{"compound": "(100)-oriented orthorhombic Co3SbTe2 surface", "space_group": "Cmcm", "method": "r2SCAN meta-GGA", "electron work function [eV]": 4.75}
{"compound": "tetragonal Ca6CoCr5O24", "space_group": "I-4m2", "system": "element: O, u: Co 0", "method": "r²SCAN+U with 0 eV on Co", "formation energy of a surface O vacancy [eV]": -0.15}
{"compound": "monoclinic TiNbO3(PO4)", "space_group": "P21", "method": "r2SCAN meta-GGA", "ρ_calc [g/cm^3]": 4.11, "E_compound − E_competing phases [meV/atom]": 51, "cohesive energy [eV atom⁻¹]": 6.27}
{"compound": "NiRu3", "space_group": "P63/mmc", "method": "r2SCAN meta-GGA", "ρ_calc [g/cm^3]": 11.75, "E_compound − E_competing phases [meV/atom]": 119, "cohesive energy [eV atom⁻¹]": 5.75, "total density of states (TDOS) at E_F [per eV per atom]": 1.08}
{"compound": "Bi2Se", "space_group": "P-3m1", "method": "r²SCAN+rVV10", "atomic volume [Å^3/atom]": 31.8}
{"compound": "triclinic Si39P2Se40S39", "space_group": "P1", "method": "HSE06 hybrid DFT", "calculated electronic band gap [eV]": 2.54}
{"compound": "(013)-oriented orthorhombic LaY3Hf2Ta2N10 surface", "space_group": "Amm2", "method": "r2SCAN meta-GGA", "γ_surf [J/m2]": 1.31}
{"compound": "Ag2MgGeTe4", "space_group": "I-42m", "system": "(001) surface", "method": "r²SCAN+rVV10", "ionisation energy [eV]": 5.16}
{"compound": "Mg5Zn11O(OH)15F15", "space_group": "P1", "system": "(021) surface", "method": "r2SCAN meta-GGA", "γ_surf [J/m2]": 0.49}
{"compound": "(011)-oriented triclinic RbTl3Cr2V2Cl10F2 surface", "space_group": "P1", "method": "r2SCAN meta-GGA", "remark": "may be polar", "γ_surf [J/m2]": 0.37}
{"compound": "orthorhombic AlSbO4", "space_group": "P21212", "method": "r²SCAN+rVV10", "incompressibility [GPa]": 227}
{"compound": "orthorhombic Ca2Sc2O5", "space_group": "Cmcm", "system": "H interstitial", "method": "the study of a defect in HSE06 (with r²SCAN's lattice and size correction)", "HSE06 donor ionization energy [eV]": 0.64, "HSE06 defect acceptor level above the VBM [eV]": 4.28, "HSE06 energy separation between the deepest defect level and the nearest band edge [eV]": 0.64, "HSE06 formation energy of H_i⁺ at the VBM (H2 gas reference) [eV]": -2.36}
{"compound": "perovskite SrBiO3", "method": "DFT (PBEsol)", "area-weighted mean surface energy from the Wulff construction [J/m2]": 0.71, "percentage area of the main crystallographic form in the equilibrium habit [%]": 27, "Wulff shape flatness": 1.02, "crystal elongation from the Wulff construction": 1.02, "ECS sphericity": 0.95, "5 nm particle formation energy [eV atom⁻¹]": -1.818}
{"compound": "tetragonal SrNdAlGeO6", "space_group": "P42/m", "method": "r2SCAN meta-GGA", "formation enthalpy [eV atom⁻¹]": -3.02}
{"compound": "YScC", "space_group": "R3", "method": "r2SCAN meta-GGA", "formation enthalpy [eV atom⁻¹]": -0.40}
{"compound": "trigonal Pt3Ag2Au4", "space_group": "P-3m1", "method": "r²SCAN+rVV10", "formation enthalpy [eV atom⁻¹]": -0.03}
{"compound": "tetragonal Ga2GeS", "space_group": "I-42d", "method": "HSE06 hybrid DFT", "calculated electronic band gap [eV]": 1.65}
{"compound": "triclinic Mg8MoCd7GaSn15As32", "space_group": "P1", "method": "r²SCAN+rVV10", "remark": "the magnetic order is undecided", "magnetization M [μB/atom]": 0.02}
{"compound": "trigonal MoZn2Al5", "space_group": "P3", "method": "r2SCAN meta-GGA", "shear elastic modulus [GPa]": 67, "Young's modulus E [GPa]": 170}
{"compound": "(110)-oriented tetragonal Ti2Fe4BeAl surface", "space_group": "P4/mmm", "method": "r2SCAN meta-GGA", "γ_surf [J/m2]": 1.93}
{"compound": "Ca2AuSb", "space_group": "Fm-3m", "system": "(321) surface", "method": "r2SCAN meta-GGA", "γ_surf [J/m2]": 0.64}
{"compound": "orthorhombic ScUS3", "space_group": "Cmcm", "method": "r2SCAN meta-GGA", "formation enthalpy [eV atom⁻¹]": -2.10}
{"compound": "Ag6Si2O7", "space_group": "C2/m", "method": "r2SCAN meta-GGA", "ρ_calc [g/cm^3]": 6.35, "E_compound − E_competing phases [meV/atom]": 23, "cohesive energy [eV atom⁻¹]": 4.38, "experiment": "Ag6Si2O7 (monoclinic, P2/c): density 6.58 g/cm³ (single crystal)"}
{"compound": "(110)-oriented tetragonal Mo3P surface", "space_group": "I-42m", "method": "RPBE", "DFT-RPBE adsorption energy E_ads of N [eV]": -0.27}